Computed values

cubic KBH4 (F-43m), +2% uniaxial strain along [110]; GW (G0W0 from PBE); calculated band gap 9.4 eV
MoSe2, sheet; GGA-PBEsol; ionization energy 5.3 eV
Al2PAs (P-4m2); PET-OMAD-S+D3(BJ) (machine-learned potential); elastic constant C44 50.68 GPa; Poisson's ratio (Hill average) 0.293; Vickers hardness (empirical estimate) 5.763 GPa; longitudinal speed of sound in a polycrystal 6.436 km/s; transverse speed of sound in a polycrystal 3.480 km/s; elastic Debye temperature 418.8 K
GaAlN2 (Pm), +1.5% biaxial strain in the (100) plane; PET-OMat-S+D3(BJ) (machine-learned potential); energy relative to the unstrained cell 6.454 meV/atom; mean in-plane stress, positive in tension 7.591 GPa
NiPtZr2 (P4/mmm, No. 123); revPBE; density of states within about 0.2 eV of the Fermi level 1.111 states/eV per atom; mean Fermi velocity 3.989 10⁵ m/s
GaBP2 (R3m); GGA-PBE; transverse speed of sound in a polycrystal 4.604 km/s; elastic Debye temperature 599.2 K
HfSTe (R3m, No. 160); GGA-PBE; formation energy -1.0 eV per atom
Hf5Zr2N7 (C2/m), at 9 GPa; r²SCAN; volume 11 Å³ per atom